Computed values

Task: estimate the r2SCAN+U result for Li2MnF6 (P-3m1).
Answer: cV(298 K) 0.969 kJ/(kg K)

Task: estimate the r2SCAN + SOC result for holes in B3Ca4LaO10 (Cm).
Answer: (S²σ/τ)_max at T = 300 K 6.2 ×10¹⁰ W/(m K² s), (S²σ/τ)_max at T = 600 K 9.8 ×10¹⁰ W/(m K² s) and (S²σ/τ)_max at T = 900 K 10 ×10¹⁰ W/(m K² s)

Task: estimate the r2SCAN result for Ca3F2O12Ta4 (R-3m) (remark: has imaginary modes).
Answer: ε∞ 4.14, ionic dielectric constant 93.8, real part of the refractive index 2.03, optical anisotropy Δn 0.055, below-gap reflectance 0.116 and αe 34.6 Å³ per formula unit

Task: estimate the r2SCAN and r2SCAN+rVV10 result for LiNO2·H2O (P21/c).
Answer: highest longitudinal-optic (LO) polar mode frequency 3473 cm⁻¹

Q: What does r2SCAN give for F6HfSr (P21/c)?
A: The average self-force constant of Sr is 124 N/m, the average self-force constant of Hf is 505 N/m and the average self-force constant of F is 125 N/m.

Task: estimate the r2SCAN+U result for MnNdO3 (Pnma).
Answer: average self-force constant of Nd 204 N/m, average self-force constant of Mn 318 N/m and average self-force constant of O 163 N/m

Task: estimate the HSE06 + SOC result for GeIn7IrO8 (F-43m).
Answer: intrinsic carrier concentration at 900 K 4.3e+16 cm^-3

Task: estimate the r2SCAN result for BiScO3 (C2/m).
Answer: energy above the convex hull 38 meV/atom, E_coh 5.50 eV atom⁻¹, density 7.01 g/cm³ and ΔEf with SOC -2.443 eV atom⁻¹